When Li3PSe3S [Cm] is calculated with hybrid DFT (HSE06), the calculated smallest direct gap is 3.119 eV. We ran DFT (PBEsol) on Zn4S3Se [Pmn21] and found that its calculated band gap is 1.91 eV. When intermetallic Au2PdZn [P4/mmm] is calculated with DFT (r2SCAN) (remark: without LO-TO splitting), the highest zone-center phonon is 177 cm-1. We ran PET-OMat-S (machine-learned potential) on SnSeTe [C2/m] (remark: doubtful: it relaxed to a cell whose proportions differ from the given one's by over 8%; without LO-TO splitting) and found that its highest zone-center phonon is 205 cm-1.